BiSe3Sn (R-3, no. 148), biaxial ε_∥ = -1.6%, (0001) plane / r²SCAN+D3(BJ) / E_strain 4.089 meV atom⁻¹ / average in-plane stress (tensile positive) -1.391 GPa
Ge2Se3 (R-3, no. 148) / EV93 / density of states within about 0.2 eV of the Fermi energy 0.597 states/eV per atom
carbon dioxide (CO2) (P4_2/mnm, no. 136) / DFT (LDA) / minimum optical phonon frequency ω_min at the Γ point (imaginary modes negative) 143.0 cm-1
Ag2LaSSbTe3 (Pm, no. 6) / DFT-PBEsol / E_form -0.6 eV per atom
Ba2PbZr3O9 (C2), +3.6% biaxial strain in the (100) plane / DFT-r2SCAN / calculated energy band gap 3.7 eV
AsCuZn (P6_3mc, no. 186), biaxial ε_∥ = -1.5%, (11-20) plane / DFT-HSE06 (remark: doubtful) / calculated E_g^dir 0.319 eV
Co4SnU (F-43m, no. 216) / optB88-vdW / density of states within about 0.2 eV of the Fermi energy 1.261 states/eV per atom
InO8ScTa2 (P2, no. 3) / DFT-PBEsol (remark: doubtful) / hole conductivity effective mass (directional harmonic mean) 2.713 m_e
21H-SiC (P3m1), +3% biaxial strain in the (0001) plane, other dimensions held / DFT-r2SCAN / mean nearest-neighbour distance 1.900 Å / shortest center-to-vertex distance in the C coordination polyhedron 1.898 Å / maximum distance from C to its first-shell neighbors 1.934 Å
La3LuRu4Sn2 (Amm2), on the lattice of La3LuNi4Sn2 / DFT-PBEsol / mean nearest-neighbour distance 2.705 Å / avg. 1NN shell distance (Ru site) 2.838 Å
AgGaOS (P1, no. 1), ordered, space group P1, 60% unlike pairs / DFT-HSE06 (remark: doubtful: a label or description may not fit the structure that was computed) / calculated energy band gap 1.8 eV
Al3As2Bi2In (P3m1, no. 156) / DFT-HSE06 / calculated energy band gap 0.0 eV